Calculations on MoO2Cl2 adsorbed on a full inhibitor layer of CF3COOH (bound by CF3COOH → C2O2F3* + ½ H2; 5.6 per nm²), less one molecule per cell, on bare (100) face of TiN (1.78 nm² supercell) with optB88-vdW//r2SCAN+rVV10 (remark: not checked against measurements) yield a molecular adsorption energy (negative if bound) of -1.72 eV.

Calculations on MoCl5 adsorbed on a full inhibitor layer of butylamine (bound by BuNH2 → C4H11N*; 1.7 per nm²) on a-Si3N4 slab terminated by NH2 (4.3 nm⁻²) and NH (4.3 nm⁻²) (1.16 nm² supercell) with HSE06-D3(BJ)//r2SCAN+rVV10 (remark: not checked against measurements; its electronic state is in doubt; one patch of a glass that a learned potential made; the slab has a lower form) yield a molecular adsorption energy (negative if bound) of -2.68 eV.

Calculations on pinacolborane adsorbed on bare Mo(110) (1.12 nm² cell) with r2SCAN+rVV10 yield a molecular adsorption energy (negative if bound) of -2.12 eV.

With ωB97M-V//r2SCAN+rVV10, we obtain for butylamine adsorbed on a-SiO2 (4.1 OH/nm²) (1.45 nm² supercell) (remark: not checked against measurements; one patch of a glass that a learned potential made; the slab has a lower form) a molecular adsorption energy (negative if bound) of -1.23 eV.

Calculations on (cyclopentadienyl)tris(dimethylamido)hafnium adsorbed on a full inhibitor layer of 1-hexyne (bound by BuCCH → C6H9* + ½ H2; 6.1 per nm²), less one molecule per cell, on clean Cu(111) (1.48 nm² supercell) with optB88-vdW//r2SCAN+rVV10 (remark: not checked against measurements) yield a molecular adsorption energy (negative if bound) of -0.94 eV.

Calculations on dicarbonyl(cyclopentadienyl)(ethyl)ruthenium adsorbed on a full inhibitor layer of acetylacetone (enol) (bound by Hacac → C5H7O2* + ½ H2; 2.5 per nm²) on clean Ru(0001) (1.57 nm² supercell) with rev-vdW-DF2//r2SCAN+rVV10 (remark: not checked against measurements) yield a molecular adsorption energy (negative if bound) of -0.69 eV.

Calculations on (cyclopentadienyl)tris(dimethylamido)hafnium adsorbed on a full inhibitor layer of pyrrole (bound by pyrrole → C4H4N* + ½ H2; 4.7 per nm²), less one molecule per cell, on clean W(110) (1.48 nm² supercell) with rev-vdW-DF2//r2SCAN+rVV10 (remark: not checked against measurements) yield a molecular adsorption energy (negative if bound) of -0.97 eV.

Calculations on MoOF4 adsorbed on a full inhibitor layer of (dimethylamino)trimethylsilane (bound by SiMe3(NMe2) + H* → SiC3H9* + C2H7N; 2.7 per nm²), less one molecule per cell, on a-Al2O3 (7.2 OH/nm²) (1.11 nm² supercell) with optB88-vdW//r2SCAN+rVV10 (remark: not checked against measurements; one patch of a glass that a learned potential made; the slab has a lower form) yield a molecular adsorption energy (negative if bound) of -1.47 eV.